DFT results

DFT-r2SCAN gives CdSiN2 (I-42d) (biaxial ε_∥ = +2.4%, (001) plane) a low-frequency dielectric constant of 12.2. DFT (LDA) predicts that Zn3CoN (P4/mmm) has an average DOS within approximately ±0.2 eV of the Fermi level of 0.452 states/eV per atom, a spin polarization near E_F of -2.08 % and a max. atomic spin moment m_s of 0.419 Bohr magnetons. DFT-HSE06 gives MgHgS2 (P3m1) a lowest optical phonon frequency at Γ (imaginary shown as negative) of 25.83 cm^-1. PET-MAD-S 1.6 (machine-learned potential) predicts that CdAt3 (C2) has an atomic volume of 46.3 A^3/atom. rVV10 predicts that Ga6Se5S (P3m1) (+2.4% [1-100] uniaxial strain) has an E_strain of 3.408 meV per atom and a uniaxial stress σ (positive in tension) of 1.804 GPa. HSE03 predicts that ScGa2 (P6/mmm) has an average DOS within approximately ±0.2 eV of the Fermi level of 0.365 states/eV per atom and a ⟨v_F⟩ of 5.891 10⁵ m/s. DFT-HSE06 gives In2Au4SbBi (Fmmm) a calculated VBM–CBM gap of 0.00 eV. MS-PBEl gives ordered Mg0.5Cd0.5Sc (Fm-3m) an atomic volume of 22.8 A^3/atom. DFT-HSE06 predicts that In4As3Bi (P-43m) has an atomic volume of 30.7 A^3/atom. GFN1-xTB (tight binding) predicts that ordered In0.25Ga0.75P0.75Sb0.25 (R3m) (biaxial ε_∥ = +0.5%, (0001) plane) has a lowest optical phonon frequency at Γ (imaginary shown as negative) of 33.56 cm^-1. DFT-r2SCAN gives Al5N2As2Sb (R3m) (on the lattice of Ga5N2As2Sb) (remark: doubtful) an average DOS within approximately ±0.2 eV of the Fermi level of 0.061 states/eV per atom. DFT-PBEsol predicts that Ba2CaSe3 (P-3m1) has a lowest optical phonon frequency at Γ (imaginary shown as negative) of 63.43 cm^-1, a ⟨ε_∞⟩ of 5.718, an average linear thermal expansion coefficient at 300 K of 14.31 ppm/K, a basal-plane linear expansion coefficient α_⊥ at 300 K of 14.59 ppm/K, a linear thermal expansivity along c at 300 K of 13.74 ppm/K and a macroscopic Grüneisen parameter at 300 K of 1.464. DFT-HSE06 gives BaHgS2 (barium mercury sulfide) (R-3m) a calculated E_g (direct) of 3.994 eV. WC gives RbScTe2 (R-3m) (+1% uniaxial strain along [1-100]) a calculated VBM–CBM gap of 0.81 eV. AK13 predicts that MgGaAlSe2Te2 (P1) has a m_e* of 0.67 m_0. optB88-vdW gives AgO2 (silver oxide) (Immm) an average DOS within approximately ±0.2 eV of the Fermi level of 1.057 states/eV per atom.